crystal	case	method	result
gaseous Si(CH2SiMe3)(NMe2)3	-	PBE0-D3(BJ)	interatomic distance between the central silicon atom and the carbon atom of the ligand 1.867 Å; interatomic distance between the central silicon atom and the nitrogen atom of the ligand 1.729 Å; q$_{IAO}$ of the central Si 1.41 e; net Bader charge on the Si center 3.08 e
gaseous SiMe2(SH)⁻	singlet, anion of: dimethyl(sulfanyl)silicon	ωB97X-D3(BJ)	Si–C distance (center to ligand) 1.940 Å; Si–S interatomic distance 2.259 Å; angle C-Si-C 97 °; C–Si–S valence angle 98 °
second intermediate in the aqueous cleavage of the Si-C bond of SiF3-CH3 (a cluster model of a low-k organosilicate) by NH2O⁻	3 further explicit waters, etchant at 1 mol/L, associative path; at this point: adduct	B3LYP-D4/C-PCM	r(Si–C_leaving) 1.917 Å
first intermediate in the aqueous cleavage of the Si-C bond of Si(OH)3-CH2SiH3 (a cluster model of SiC or SiCO) by HF with H3O⁺	3 further explicit waters, etchant at 1 mol/L, its parts already together, dissociative path; at this point: with the bond whole	B3LYP-D4/C-PCM	r(Si–C_leaving) 2.027 Å
gaseous SiMe(OH)2⁻	singlet, anion of: dihydroxo(methyl)silicon	ωB97X-D3(BJ)	Si–C interatomic distance 1.924 Å; Si–O distance (center to ligand) 1.745 Å; C–Si–O valence angle 96 °; angle O-Si-O 103 °
gaseous Si(vinyl)	name: vinylsilicon	ωB97X-D3(BJ)	Si–C distance (center to ligand) 1.828 Å
first transition state in the aqueous cleavage of the Si-C bond of Si(OH)3-C≡CH (a cluster model of a low-k film, as made or after a plasma) by F⁻	3 further explicit waters, etchant at 1 mol/L, associative path; at this point: Si-F forms	B3LYP-D4/C-PCM	r(Si–C_leaving) 1.868 Å; magnitude of the imaginary vibrational frequency 162 cm^-1; length of the partially formed Si-F bond 2.196 Å; ∠(incoming group···central atom–leaving group) 177 °
the intermediate in the aqueous cleavage of the Si-C bond of Si(OH)3-CH2SiH3 (a cluster model of SiC or SiCO) by HF2⁻	1 further explicit water, etchant at 1 mol/L, associative path; at this point: adduct	B3LYP-D4/C-PCM	r(Si–C_leaving) 1.877 Å; new Si–F bond length 1.831 Å; angle θ between the newly formed bond and the bond to the leaving group (LG) 89 °
second transition state in the aqueous oxidation of the Si-C bond of Si(OH)3-CH2SiH3 (a cluster model of SiC or SiCO) by H2SO5	3 further explicit waters, etchant at 1 mol/L, its parts already together, multistep oxidation; at this point: C-O forms, Si-C breaks, O-O breaks and H transfer	B3LYP-D4/C-PCM	r(Si–C_leaving) 2.021 Å; magnitude of the imaginary vibrational frequency 507 cm^-1
intermediate in the aqueous cleavage of the Si-C bond of Si(OH)3-CH(SiH3)2 (a cluster model of SiC or SiCO) by F⁻	3 further explicit waters, etchant at 1 mol/L, associative path; at this point: adduct	B3LYP-D4/C-PCM	r(Si–C_leaving) 1.887 Å; new Si–F bond length 1.842 Å; angle θ between the newly formed bond and the bond to the leaving group (LG) 89 °
the reactant complex of the gas-phase ligand exchange AlH(CH3)2 + SiH2I2 → AlH(CH3)I + SiH2ICH3	singlet	ωB97X-D3(BJ)	r_Si–C (bond formed during the reaction) 4.64 Å; Mayer bond index of the Si-C bond that the reaction creates 0.00
second intermediate in the aqueous cleavage of the Si-C bond of Si(OSiH3)2(OH)-CH3 (a cluster model of a low-k organosilicate) by acid hydrolysis with H3O⁺	3 further explicit waters, etchant at 1 mol/L, dissociative path; at this point: with the bond whole	B3LYP-D4/C-PCM	r(Si–C_leaving) 2.371 Å
reactant complex of the gas-phase reaction Ru(C2H5)Cp(CO)2 + SiF(OSiH3)3 → RuCpF(CO)2 + Si(OSiH3)3(CH2CH3)	singlet; second reactant: a molecular model of a fluoride; surface modeled: silica	ωB97X-D3(BJ)	r_Si–C (bond formed during the reaction) 4.13 Å; Mayer bond index of the Si-C bond that the reaction creates 0.00
TS of the protolysis SiCl(CH$_3$)$_3$(g) + N$_2$H$_4$(g) → SiCl(CH$_3$)$_2$(NHNH$_2$)(g) + CH$_4$(g)	singlet-state reaction	ωB97X-D3(BJ)	length of the breaking Si–C bond 2.19 Å; Mayer bond order (MBO) of the Si–C bond being broken 0.62; length of the breaking H–N bond 1.38 Å; Mayer bond order (MBO) of the H–N bond being broken 0.29; r_Si–N (forming bond) 1.92 Å; Mayer bond order of the incipient Si···N bond 0.73
the second transition state in the aqueous cleavage of the Si-C bond of Si(OH)3-C≡CH (a cluster model of a low-k film, as made or after a plasma) by acid hydrolysis with H3O⁺	3 further explicit waters, etchant at 1 mol/L, associative path; at this point: Si-C breaks and 3 H transfers	B3LYP-D4/C-PCM	r(Si–C_leaving) 2.174 Å; magnitude of the imaginary vibrational frequency 1082 cm^-1
intermediate in the aqueous cleavage of the Si-C bond of Si(OH)3-C(SiH3)3 (a cluster model of SiC or SiCO) by OH⁻	3 further explicit waters, etchant at 1 mol/L, associative path; at this point: adduct	B3LYP-D4/C-PCM	r(Si–C_leaving) 1.924 Å